How well do first-principles methods describe Gd2Si3N4O3 melilite?

Lattice constant a
- calculated, PBE+U: 7.691 Å
- lab: 7.63 Å

Lattice constant c
- calculated, PBE+U: 5.001 Å
- lab: 4.98 Å